{"formula": "MoZr₂Se₃Te₃", "sg": "Cm", "xc": "r²SCAN", "remark": "not the ground state", "calculated band gap [eV]": 0.00}
{"formula": "Al₂Se₃", "sg": "Cc", "xc": "r2SCAN+rVV10", "calculated band gap [eV]": 2.52, "expt.": "band gap 3.1 eV (α, monoclinic)"}
{"formula": "VPd", "sg": "P4/mmm", "xc": "HISS+SOC", "calculated band gap [eV]": 0.00}
{"formula": "AlGeP", "sg": "R3m", "xc": "revTPSS", "calculated band gap [eV]": 0.55}
{"formula": "ZrGe₂O₆", "sg": "P3̄1m", "xc": "GGA-PBEsol", "calculated band gap [eV]": 3.51}
{"formula": "TiAl₅", "sg": "Amm2", "xc": "PBEsol+DMFT", "calculated band gap [eV]": 0.00}
{"formula": "Hf₂ZnNi₃Al₂", "sg": "P4̄m2", "xc": "HSE", "calculated band gap [eV]": 0.00}
{"formula": "VWCN", "sg": "P3m1", "xc": "HSE", "calculated band gap [eV]": 0.00}
{"formula": "Hf2ZrS3Se3", "sg": "P3m1", "case": "at 2 GPa", "xc": "optB88-vdW", "calculated band gap [eV]": 0.37}
{"formula": "ScHfAl4", "sg": "F-43m", "xc": "r²SCAN", "calculated band gap [eV]": 0.00}
{"formula": "Cd₄SbAsI₂", "sg": "I4̄", "xc": "DD-RSH-CAM", "calculated band gap [eV]": 1.64}
{"formula": "In2GaAsSb2", "sg": "P-4m2", "case": "at 2 GPa", "xc": "HISS", "calculated band gap [eV]": 0.77}
{"formula": "Ga2AlSb3", "sg": "C2221", "xc": "r²SCAN", "calculated band gap [eV]": 0.87}
{"formula": "CsRb₂Br₃", "sg": "P3̄m1", "case": "cell parameters taken from CsRb₂Cl₃", "xc": "HSE", "calculated band gap [eV]": 5.77}
{"formula": "Sr₄SnTe₅", "sg": "I4/mmm", "case": "-1.5% uniaxial strain parallel to [001]", "xc": "GW (G0W0 from PBE)", "calculated band gap [eV]": 1.23}
{"formula": "B₄N₂AsP", "sg": "Pm", "case": "at p = 1.5 GPa", "xc": "HSE", "remark": "doubtful", "calculated band gap [eV]": 0.53}